DFT results

compound, symmetry, theory, shear modulus μ [GPa], Young's modulus [GPa]
Cu3GeS4, "I-42m, no. 121", r²SCAN+rVV10, 34, 91
BeSi2O5, Ccc2, r2SCAN, 59, 141
NiRuSi4, P4/mmm, r2SCAN, 52, 143
Mg2NiGa, "F-43m, no. 216", r2SCAN, 20, 55
LiMg2SbP, "Cmcm, no. 63", LDA, 27, 68
TiTa3W9Ru2, "I4mm, no. 107", r2SCAN, 131, 342
Cs2Pb2O3, "I213, no. 199", r2SCAN, 10, 25
LiAuGa2Te4, "I-42m, no. 121", r²SCAN+rVV10, 17, 45
TiTa4W4Sn, "R3m, no. 160", r2SCAN, 80, 215
PoTe3O12, "R-3, no. 148", r2SCAN, 99, 222
HgIn4S6, C2/m, r²SCAN+rVV10, 32, 82
LiO2, P4/mbm, r2SCAN, 29, 78
ScMgAl2, "P42/mmc, no. 131", r²SCAN+rVV10, 64, 151
half-Heusler MgNiBi, -, r²SCAN+rVV10, 42, 107
TiSn3O6, "R3, no. 146", r2SCAN, 21, 51
SrGa2Si4, "Cmc21, no. 36", r2SCAN, 56, 134
Ca4CoHf6Ti5O27F, P1, r²SCAN+rVV10, 91, 233
Y2Co3Al9, "Cmcm, no. 63", r2SCAN, 85, 206
V2SiO5, "P-1, no. 2", r2SCAN, 86, 219
PbTbF5, "P3m1, no. 156", r2SCAN, 19, 52
TaZn2Ga, P4/mmm, r2SCAN, 90, 225
Er3Ni2Sb3O14, "C2, no. 5", r²SCAN+U, 103, 260
Na2Ni2Co3AlO12, "C2/m, no. 12", r2SCAN, 41, 105
PbGe5O12, "P-31m, no. 162", r2SCAN, 118, 299
SmAc3Be4O10, "P1, no. 1", r2SCAN, 78, 198
MgCd2ZnSb4, "P21, no. 4", r2SCAN, 23, 60
Cu2MnGe, "I4/mmm, no. 139", r2SCAN, 38, 102
Be2Al2CSe2S, "Pmm2, no. 25", r2SCAN, 67, 163
Li2CuSb, "F-43m, no. 216", r2SCAN, 39, 96
Be5Al6O14, "P1, no. 1", r2SCAN, 111, 268
AgCuHgSnTe4, "I-4, no. 82", r²SCAN+rVV10, 16, 44
TiGeCl6, "R3, no. 146", r²SCAN+rVV10, 11, 26